{"formula": "trigonal nickel copper germanide Ni2Cu2Ge", "sg": "#164", "case": "in the Ni2Zn2Ge lattice", "xc": "r²SCAN", "bulk resistivity × MFP, c direction [10⁻¹⁶ Ω m²]": 9.042}
{"formula": "tetragonal Ta-Pt compound Ta5Pt2", "sg": "#139", "xc": "HSE06", "calculated band gap [eV]": 0.0}
{"formula": "tetragonal Al4NAs2Sb", "sg": "#82", "xc": "evGW0@r2SCAN", "calculated band gap [eV]": 0.9}
{"formula": "AgHg2InTe4", "sg": "I-42m", "xc": "r²SCAN", "remark": "without LO-TO splitting", "top zone-centre optical mode [cm^-1]": 161}